Q: What does PBEsol ΔSCF on HSE06 geometries give for a Si atom (bonded to 4 O at 1.60 to 1.62 Å; 6.1 Å into the amorphous SiO2 from the interface) in a stack of SiO2/Si(001) (model 4) (remark: atoms' shifts narrowly missed their lab check; one small model of the interface; the frozen core made Si's shifts 12% too large in test molecules; includes this model's interface dipole)?
A: The Si 2p BE shift (reference: mean Si⁰ peak position inside the Si layer) is 3.97 eV, the initial-state Si 2p core-level shift with respect to the average line position in the Si interior is 1.58 eV and the Si 2p final-state shift vs. the mean BE inside the Si layer is 2.39 eV.